Computed values

We ran rev-vdW-DF2 on SiH3Cl on NH-terminated TiN(111), with 1 ML NH in the next-layer N sites (non-dissociative adsorption, θ = 1.08 nm⁻²) (remark: not checked against measurements; an idealized termination) and found that its ΔE_ads (negative means binding) is -0.26 eV.
We ran rev-vdW-DF2 on the reaction 1/2 [RhCl(PF3)2]2(g) + 2 AlI3(g) → RhAl(s) + AlClI2(g) + 2 PF3(g) + 2 I2(g) (remark: this method missed its lab check, putting depositions too far uphill) and found that its ΔE_rxn (electronic) is 1.58 eV, its Gibbs free energy of reaction at 200 °C and 1 bar partial pressure of each gas is -0.30 eV, its Gibbs free energy of reaction at 300 °C and 1 bar partial pressure of each gas is -0.65 eV and its Gibbs free energy of reaction at 400 °C and 1 bar partial pressure of each gas is -1.00 eV.